## Ir₄PtAl₅(1 1 0) slab in P4/mmm, t_film = 8.3 Å
r²SCAN+SOC results
electronic DOS in a window of about ±0.2 eV centered on the Fermi energy: 0.464 states/eV per atom

## Cr₄AgZnSe₈ in I-4m2, Br-for-Se substitution (next to 1 Ag and 3 Cr), 1/16 substitution
HISS results
net spin magnetization integrated over the cell: 23.09 μ_B
largest single-site spin moment (m_max): 3.195 μ_B

## ordered TiTa₀.₅Nb₁.₅(0 1 0) slab in P-1, t_film = 16.0 Å
DFT-HSE06 results
electronic DOS in a window of about ±0.2 eV centered on the Fermi energy: 0.980 states/eV per atom

## ordered LaAs₀.₅Sb₀.₅ in R-3m, Sn-for-Sb substitution, 1/7 substitution
DFT-r2SCAN results
electronic DOS in a window of about ±0.4 eV centered on the Fermi energy: 0.300 states/eV per atom